Computed values

S-substituted wurtzite ZnO(10-10) (1.5 O per nm² replaced, starting from the bare surface), reaction O(surface) + 1/2 S2(g) → S(surface) + 1/2 O2(g), 1.34 nm² cell by RPBE//r²SCAN+rVV10 (remark: not checked against measurements) => integral reaction energy at this coverage, averaged from zero coverage 0.49 eV
TiO2 (anatase) (101) surface, clean before treatment, with O loss of 0.9 atoms/nm² compensated by 2 Br per lost O, reaction O(surface) + 2 HBr(g) → 2 Br(surface) + H2O(g), 1.16 nm² cell by HSE06//r²SCAN+rVV10 (remark: not checked against measurements) => integral reaction energy at this coverage, averaged from zero coverage -0.74 eV
RuAl (110) surface, bare before adsorption, with 8.0 × 10¹⁴ Br atoms/cm² adsorbed, reaction 1/2 Br2(g) → Br(surface), 1.00 nm² cell by rev-vdW-DF2//r²SCAN+rVV10 (remark: r2SCAN+rVV10 missed its lab check; r2SCAN+rVV10's magnetism here may be an artefact) => integral reaction energy at this coverage, averaged from zero coverage -1.97 eV, mean ΔE_rxn from 4.0 nm⁻² up to this coverage -1.79 eV
4H-SiC(0001), with one H on each top Si atom, after adsorbing 2.0 O per nm², reaction 1/2 O2(g) → O(surface), 0.98 nm² cell by rev-vdW-DF2//r²SCAN+rVV10 (remark: r2SCAN+rVV10 missed its lab check on metals; a rebuilt layer, which a real surface needn't reach; on the hexagonally stacked one of this polytype's two terraces) => integral reaction energy at this coverage, averaged from zero coverage -3.40 eV, mean ΔE_rxn from 1.0 nm⁻² up to this coverage -3.49 eV
partially F-substituted Si(110):H (one H per top Si atom, 0.8 H nm⁻² exchanged for F), reaction H(surface) + 1/2 F2(g) → F(surface) + 1/2 H2(g), 1.25 nm² cell by r²SCAN+rVV10 (remark: this method missed its lab check on metals) => integral reaction energy at this coverage, averaged from zero coverage -3.84 eV
initially bare Mo(110), after adsorbing 10.7 F per nm², reaction 1/2 F2(g) → F(surface), 0.84 nm² cell by r²SCAN+rVV10 (remark: this method missed its lab check) => integral reaction energy at this coverage, averaged from zero coverage -4.31 eV, mean ΔE_rxn from 7.2 nm⁻² up to this coverage -4.17 eV
initially bare Ge(100), with buckled dimers (p(2×2)), after adsorbing 6.3 O per nm², reaction H2O(g) → O(surface) + H2(g), 1.28 nm² cell by r²SCAN+rVV10 (remark: this method missed its lab check on metals; a rebuilt layer, which a real surface needn't reach) => integral reaction energy at this coverage, averaged from zero coverage -0.28 eV
initially bare Ir(111), after adsorbing 3.9 F per nm², reaction F(g) → F(surface), 0.76 nm² cell by r²SCAN+rVV10 (remark: this method missed its lab check) => integral reaction energy at this coverage, averaged from zero coverage -3.51 eV
initially pristine α-MoO3(010) with HF adsorbed at 5.4 nm⁻², reaction HF(g) → HF(surface, split or whole), 1.29 nm² cell by r²SCAN+rVV10 (remark: not checked against measurements; a rebuilt layer, which a real surface needn't reach; the slab may be too thin) => integral reaction energy at this coverage, averaged from zero coverage -0.54 eV, mean ΔE_rxn from 3.1 nm⁻² up to this coverage -0.67 eV
amorphous HfO2 with 10.0 HCl nm⁻² adsorbed on the clean surface, reaction HCl(g) → HCl(surface, split or whole), 1.20 nm² cell by rev-vdW-DF2//r²SCAN+rVV10 (remark: not checked against measurements; a rebuilt layer, which a real surface needn't reach; one patch of a glass that a learned potential made) => integral reaction energy at this coverage, averaged from zero coverage -1.01 eV, mean ΔE_rxn from 7.5 nm⁻² up to this coverage -0.46 eV
NiAl (110) surface, bare before adsorption, with 4.3 × 10¹⁴ Cl atoms/cm² adsorbed, reaction Cl(g) → Cl(surface), 0.92 nm² cell by rev-vdW-DF2//r²SCAN+rVV10 (remark: r2SCAN+rVV10 missed its lab check) => integral reaction energy at this coverage, averaged from zero coverage -3.33 eV
O-adsorbed Pt(111) (θ = 1.2 O/nm², initially adsorbate-free surface), reaction H2O(g) → O(surface) + H2(g), 0.80 nm² cell by r²SCAN+rVV10 (remark: this method missed its lab check; r2SCAN+rVV10's magnetism here may be an artefact) => integral reaction energy at this coverage, averaged from zero coverage 1.14 eV
initially bare Al(100), after adsorbing 6.3 F per nm², reaction HF(g) → F(surface) + 1/2 H2(g), 1.27 nm² cell by RPBE//r²SCAN+rVV10 (remark: r2SCAN+rVV10 missed its lab check; a rebuilt layer, which a real surface needn't reach) => integral reaction energy at this coverage, averaged from zero coverage -1.48 eV
bixbyite In2O3(111) with 3.4 bridging OH nm⁻², after F substitution of 2.3 OH nm⁻², reaction OH(surface) + HF(g) → F(surface) + H2O(g), 1.78 nm² cell by r²SCAN+rVV10 (remark: not checked against measurements) => integral reaction energy at this coverage, averaged from zero coverage -0.36 eV, mean ΔE_rxn from 1.1 nm⁻² up to this coverage -0.32 eV
initially bare MgO(100) after substitution of 0.7 O per nm², each by 2 Br, reaction O(surface) + Br2(g) → 2 Br(surface) + 1/2 O2(g), 1.41 nm² cell by HSE06//r²SCAN+rVV10 (remark: not checked against measurements) => integral reaction energy at this coverage, averaged from zero coverage 0.69 eV
hydroxylated (0001) face of hexagonal-phase La2O3 in a rearranged configuration with OH, after exchanging 10.0 OH per square nanometer for chlorine, reaction OH(surface) + 1/2 Cl2(g) → Cl(surface) + 1/2 O2(g) + 1/2 H2(g), 1.20 nm² cell by rev-vdW-DF2//r²SCAN+rVV10 (remark: not checked against measurements; a rebuilt layer, which a real surface needn't reach) => integral reaction energy at this coverage, averaged from zero coverage 0.90 eV
InP (110) surface, bare before adsorption, with 12.2 × 10¹⁴ F atoms/cm² adsorbed, reaction HF(g) → F(surface) + 1/2 H2(g), 1.47 nm² cell by RPBE//r²SCAN+rVV10 (remark: r2SCAN+rVV10 missed its lab check on metals; a rebuilt layer, which a real surface needn't reach) => integral reaction energy at this coverage, averaged from zero coverage -0.31 eV
initially bare Cu(100), after adsorbing 23.7 H per nm², reaction 1/2 H2(g) → H(surface), 1.01 nm² cell by RPBE//r²SCAN+rVV10 (remark: r2SCAN+rVV10 missed its lab check; a rebuilt layer, which a real surface needn't reach) => integral reaction energy at this coverage, averaged from zero coverage 0.17 eV, mean ΔE_rxn from 15.8 nm⁻² up to this coverage 0.38 eV
initially bare Ru(0001), after adsorbing 1.3 O per nm², reaction O(g) → O(surface), 0.76 nm² cell by RPBE//r²SCAN+rVV10 (remark: r2SCAN+rVV10 missed its lab check) => integral reaction energy at this coverage, averaged from zero coverage -5.49 eV
initially bare NiSi(010), in the setting Pnma, whose b is the shortest axis, after adsorbing 3.5 Br per nm², reaction 1/2 Br2(g) → Br(surface), 1.13 nm² cell by rev-vdW-DF2//r²SCAN+rVV10 (remark: not checked against measurements; a rebuilt layer, which a real surface needn't reach; the starting surface has a lower form) => integral reaction energy at this coverage, averaged from zero coverage -1.86 eV, mean ΔE_rxn from 0.9 nm⁻² up to this coverage -1.82 eV
initially clean monoclinic ZrO2(-111) with 1.5 O per nm² each replaced by 2 Cl, reaction O(surface) + 2 HCl(g) → 2 Cl(surface) + H2O(g), 1.33 nm² cell by rev-vdW-DF2//r²SCAN+rVV10 (remark: not checked against measurements) => integral reaction energy at this coverage, averaged from zero coverage -2.03 eV, mean ΔE_rxn from 0.8 nm⁻² up to this coverage -1.94 eV
TiN(111), with a full layer of O in the places of the next N, after adsorbing 6.5 Cl per nm², reaction Cl(g) → Cl(surface), 0.93 nm² cell by RPBE//r²SCAN+rVV10 (remark: not checked against measurements; a rebuilt layer, which a real surface needn't reach) => integral reaction energy at this coverage, averaged from zero coverage -2.68 eV
O-adsorbed Rh(100) (θ = 27.9 O/nm², initially adsorbate-free surface), reaction H2O(g) → O(surface) + H2(g), 1.15 nm² cell by RPBE//r²SCAN+rVV10 (remark: r2SCAN+rVV10 missed its lab check; a rebuilt layer, which a real surface needn't reach) => integral reaction energy at this coverage, averaged from zero coverage 1.48 eV
β-Si3N4(0001) with 6.0 NH2 and 6.0 NH per nm², after replacing 0.7 NH2 per nm² by F, reaction NH2(surface) + 1/2 F2(g) → F(surface) + 1/2 N2(g) + H2(g), 1.50 nm² cell by rev-vdW-DF2//r²SCAN+rVV10 (remark: not checked against measurements) => integral reaction energy at this coverage, averaged from zero coverage -2.81 eV
(0001)-oriented α-phase Al2O3 (initially adsorbate-free) with 2 Cl substituted per O removed, at 7.3 O removed per nm², reaction O(surface) + Cl2(g) → 2 Cl(surface) + 1/2 O2(g), 1.37 nm² cell by rev-vdW-DF2//r²SCAN+rVV10 (remark: not checked against measurements; a rebuilt layer, which a real surface needn't reach) => integral reaction energy at this coverage, averaged from zero coverage 0.21 eV
rearranged form of bare β-Ga2O3(010), after replacing 5.1 O per nm² by S, reaction O(surface) + H2S(g) → S(surface) + H2O(g), 1.37 nm² cell by rev-vdW-DF2//r²SCAN+rVV10 (remark: not checked against measurements) => integral reaction energy at this coverage, averaged from zero coverage -0.95 eV, mean ΔE_rxn from 2.9 nm⁻² up to this coverage -0.62 eV
hydroxylated rutile SnO2(110), with 4.7 terminal OH and 4.7 bridging OH per nm², after replacing 7.0 OH per nm² by F, reaction OH(surface) + 1/2 F2(g) → F(surface) + 1/2 O2(g) + 1/2 H2(g), 1.29 nm² cell by r²SCAN+rVV10 (remark: not checked against measurements; sensitive to the slab's thickness) => integral reaction energy at this coverage, averaged from zero coverage -0.42 eV
H-adsorbed Ni(110) (θ = 8.8 H/nm², initially adsorbate-free surface), reaction H(g) → H(surface), 0.68 nm² cell by r²SCAN+rVV10 (remark: this method missed its lab check; its electronic state is in doubt) => integral reaction energy at this coverage, averaged from zero coverage -2.84 eV
Si0.5Ge0.5(100)-(2×1) with one H per dimer atom, after Br substitution of 1.6 H per nm², reaction H(surface) + HBr(g) → Br(surface) + H2(g), 1.23 nm² cell by RPBE//r²SCAN+rVV10 (remark: r2SCAN+rVV10 missed its lab check on metals; one random arrangement of the alloy) => integral reaction energy at this coverage, averaged from zero coverage -0.70 eV, mean ΔE_rxn from 0.8 nm⁻² up to this coverage -0.71 eV
(111) surface of cubic bixbyite Y2O3, initially clean, after substitution of 2 Cl for each of 1.5 O atoms per nm², reaction O(surface) + 2 HCl(g) → 2 Cl(surface) + H2O(g), 1.94 nm² cell by r²SCAN+rVV10 (remark: not checked against measurements) => integral reaction energy at this coverage, averaged from zero coverage -3.81 eV, mean ΔE_rxn from 0.5 nm⁻² up to this coverage -3.74 eV
pristine GaAs(110) after adsorption of 4.4 HF/nm², reaction HF(g) → HF(surface, split or whole), 1.35 nm² cell by rev-vdW-DF2//r²SCAN+rVV10 (remark: r2SCAN+rVV10 missed its lab check on metals) => integral reaction energy at this coverage, averaged from zero coverage -0.88 eV, mean ΔE_rxn from 2.2 nm⁻² up to this coverage -0.92 eV
HCl-modified GaN(0001) (3.8 HCl adsorbed per nm², top Ga initially 75% OH-capped and 25% H2O-capped), reaction HCl(g) → HCl(surface, split or whole), 1.05 nm² cell by RPBE//r²SCAN+rVV10 (remark: not checked against measurements; a rebuilt layer, which a real surface needn't reach; the polar slab has an unscreened field; the starting surface has a lower form) => integral reaction energy at this coverage, averaged from zero coverage -0.60 eV, mean ΔE_rxn from 1.9 nm⁻² up to this coverage -0.38 eV